When monoclinic Li6Ti2O7 [C2/c, no. 15] is calculated with DFT-r2SCAN, the calculated E_g (direct) is 3.52 eV.

When monoclinic Mg2GeSiN4 [Pc, no. 7] is calculated with DFT-HSE06, the calculated E_g (direct) is 5.11 eV, the theoretical density is 3.83 g cm⁻³ and the E_compound − E_competing phases is 3 meV atom⁻¹.